{"formula": "Al3Sc5N8", "sg": "Immm, no. 71", "xc": "r2SCAN+D3(BJ)-ATM", "atomic volume [Å^3/atom]": 10}
{"formula": "Al2Ga3BN6", "sg": "P3m1, no. 156", "xc": "r2SCAN meta-GGA", "reciprocal of the direction-averaged inverse hole effective mass [m_e]": 0.643}